First-principles data

Within DFT (PBE), cubic PbMgFeH6 (No. 216) (external pressure of 12 GPa) (remark: doubtful: the gap is so narrow that the bands may be inverted) is found to have a hole conductivity effective mass (directional harmonic mean) of 1.009 m_0.